At the DFT-r2SCAN level, Mn8N (space group I4/mmm) shows a worst-axis ρ0λ of 15.7 ×10⁻¹⁶ Ω m² and a current spin polarisation P of 19 %.
At the DFT-r2SCAN level, Au4Th3 (space group R-3) shows a worst-axis ρ0λ of 29.4 ×10⁻¹⁶ Ω m².
At the DFT-r2SCAN level, AlMn3Rh4 (space group Pmmm) shows a worst-axis ρ0λ of 99.5 ×10⁻¹⁶ Ω m².
At the DFT-r2SCAN level, La2Pd3Al2 (space group Cmcm) shows a worst-axis ρ0λ of 31.5 ×10⁻¹⁶ Ω m².
At the DFT-r2SCAN level, Ca3Ni4Sn2 (space group C2/m) shows a worst-axis ρ0λ of 48.6 ×10⁻¹⁶ Ω m².
At the DFT-r2SCAN level, Ti2TaNb (space group P4/mmm) shows a worst-axis ρ0λ of 7.47 ×10⁻¹⁶ Ω m².
At the DFT-r2SCAN level, ZrMnAl (space group Amm2) shows a worst-axis ρ0λ of 34.7 ×10⁻¹⁶ Ω m² and a current spin polarisation P of 35 %.
At the DFT-r2SCAN level, GaHf4Pt (space group P4/mcc) shows a worst-axis ρ0λ of 20.0 ×10⁻¹⁶ Ω m² and a current spin polarisation P of 6 %.